First-principles data

SnZnS2 (space group P3m1) / PBEsol+D3 / calculated energy band gap 0.00 eV
CsLi2Cl3 (space group P-4m2) / SevenNet-0 (machine-learned potential) / Voigt–Reuss–Hill shear modulus 9.70 GPa / Young's modulus (Voigt–Reuss–Hill average) 25.26 GPa / elastic stiffness c11 37.49 GPa / elastic stiffness c12 9.86 GPa / elastic stiffness c13 17.43 GPa / elastic stiffness c33 27.41 GPa
AcCd2BiO6 (space group R3), -2.4% biaxial strain in the (0001) plane / DFT-HSE06 / calculated energy band gap 2.36 eV
Hg2Cd4S2Te3Se (space group Cm) / Stillinger-Weber (force field) / minimum optical phonon frequency ω_min at the Γ point (imaginary modes negative) 41.26 1/cm
6R-TaSe2 / HSE06+D3(BJ) / density of states N(E) averaged over approximately EF ± 0.2 eV 0.482 states/eV per atom
Fe7Co (space group Fm-3m) / HSE12s / V/N 13.4 A^3/atom
SnSi2O6 (space group C222) / mBJ / calculated energy band gap 5.79 eV
Na2YSbO4 (space group P2/m) / DFT-PBEsol / Sb-site bond length averaged over the 6 nearest neighbours 2.332 Å